DFT-HSE06 gives Au8Cu7Mo (Cmmm) (far pair) (remark: doubtful: it includes the strain energy of another functional's geometry) a pair association energy (negative favors association) of -0.284 eV.

TM gives RbO8 (C2/m) a density of states within about 0.2 eV of the Fermi energy of 0.369 states/eV per atom.

PET-OMat-S (machine-learned potential) gives an iron dopant on a molybdenum site in Ti3MoRuCo (P4mm) (on 1 of 4 sublattice sites) a substitution energy E_sub of -0.52 eV.

DFT (LDA) gives Zn substituting for Si in CaNi3Si2 (P6/mmm) (1 in 12) a density of states within about 0.4 eV of the Fermi energy of 0.551 states/eV per atom.

DFT-PBEsol predicts that the (100) surface plane of Co2NiB (I-4) (film thickness 8.4 Å) has an E_surf of 3.04 J/m^2.

DFT-r2SCAN predicts that a selenium dopant on a niobium site in cubic double perovskite Sr2AlNbO6 (on 1 of 4 sublattice sites) has a net magnetic moment of the simulation cell (spin only) of 1 μ_B and a largest on-site spin moment of 0.182 μ_B.

SG4 gives the (010) surface plane of La2RhGa (P21/m) (film thickness 7.8 Å) (remark: doubtful: it includes the strain energy of another functional's geometry) an E_surf of 1.02 J/m^2.

DFT-HSE06 predicts that an yttrium dopant on a uranium site in U3As4 (I-43d) (on 1 of 12 sublattice sites) (remark: doubtful: the cells may be in different spin or electronic states, so their differences needn't come from the stated change) has a density of states within about 0.4 eV of the Fermi energy of 0.149 states/eV per atom, a spin polarisation near the Fermi level of 43.32 % and a largest on-site spin moment of 1.886 μ_B.